Simulation summary

According to HSE06, the (100) TiMo8 surface (C2/m) (6.0 Å film) has an electronic density of states near the Fermi level (within about 0.2 eV) of 0.747 states/eV per atom.

According to PBEsol, the (110) surface of MgZr2Mo (P4/mmm) (9.6 Å film) has an electronic density of states near the Fermi level (within about 0.2 eV) of 1.113 states/eV per atom.